First-principles data

When Ce at the Li position in ferroelectric LiNbO3 [R3c] is calculated with HSE06 hybrid DFT (remark: further charges may be stable), the zero phonon line (hole capture at charge +2) is 2.88 eV, the relaxation energy (hole capture at charge +2) is 0.97 eV, the mean phonon energy (hole capture at charge +2) is 69 meV, the lower bound on the Huang Rhys factor (hole capture at charge +2) is 14.1, the classical barrier to nonradiative capture (hole capture at charge +2) is 0.94 eV and the emission peak if radiative (hole capture at charge +2) is 1.91 eV.